Simulation summary

- Nb1 Si4 Ti1(110) surface [F222], 6.2 Å film: LDA (remark: doubtful: it includes the strain energy of another functional's geometry) γ_surf 2.75 J m-2
- Ni2GeSi [Pmn21], (100) surface, 8.5 Å film: PBE γ_surf 1.60 J m-2
- Ti2O3 [R-3c], (0001) surface, 9.2 Å film: LDA γ_surf 2.11 J m-2
- FeIr3 [Pm-3m], (111) surface, 8.7 Å film: PET-MAD-S 1.6 (machine-learned potential) γ_surf 2.62 J m-2
- Pb3 S5 Sn2(010) surface [C2/m], 6.3 Å film: PBE γ_surf 0.48 J m-2
- Mg2 N2 Sr1(11-20) surface [P-3m1], 3.6 Å film: LDA (remark: doubtful: it includes the strain energy of another functional's geometry) γ_surf 1.35 J m-2
- C49 TiSi2 [Cmcm], (001) surface, 5.3 Å film: PBE (remark: doubtful: it includes the strain energy of another functional's geometry) γ_surf 1.68 J m-2
- stishovite (silica), (100) surface plane, 6.3 Å film: PBEsol γ_surf 1.29 J m-2 [expt.: SiO2 (amorphous, fused silica): mean surface energy 0.3 J/m² (approximate, solid-vapour)]
- Al2 Cu1(100) surface [C2/m], 20.1 Å film: LDA (VWN) (remark: doubtful: it includes the strain energy of another functional's geometry) γ_surf 1.11 J m-2
- Al2 Ge2 Sr1 Zr1(010) surface [Imm2], 4.2 Å film: PBE γ_surf 0.80 J m-2
- MgZn3O4 [R3m], (11-20) surface, 4.8 Å film: r2SCAN γ_surf 1.27 J m-2
- C3 Hf2 Ti1(10-10) surface [P-3m1], 5.5 Å film: PBEsol γ_surf 4.08 J m-2
- Al2 N3 Y1(100) surface [P2_1/m], 5.6 Å film: r2SCAN+SOC (remark: doubtful: it includes the strain energy of another functional's geometry) γ_surf 3.13 J m-2
- tantalum pentoxide (Ta2O5) [Cmmm], (010) surface plane, 13.0 Å film: MACE-MPA-0 (machine-learned potential) γ_surf 0.69 J m-2
- ordered Ta0.5Nb1.5VC3(100) surface [C2/m], 4.6 Å film: PBEsol γ_surf 3.38 J m-2
- MgHgSe2 [P3m1], (11-20) surface, 6.4 Å film: PBE+D3 (remark: doubtful: it includes the strain energy of another functional's geometry) γ_surf 0.44 J m-2